Simulation summary

crystal; symmetry; system; functional; remark; static ε_r
Cd4In6O12Te; I-43m, no. 217; -; r2SCAN; -; 9
Sr2Hf3O8; C2/m, no. 12; at a pressure of 1.5 GPa; PBEsol; -; 15
Cd5MgS6; C2/m, no. 12; -; r2SCAN; doubtful; 27
Cs2KLa3Te5Se; P1, no. 1; -; r2SCAN; -; 12
KYSe2; R3m, no. 160; -; PBEsol; -; 13
YGaF6; Fm-3m, no. 225; -; LDA; -; 6
Sr2Ca4Te3Se3; C2/m, no. 12; -; PBEsol; -; 13
Cs2SeS2; Cmc21, no. 36; -; PBEsol; doubtful; 8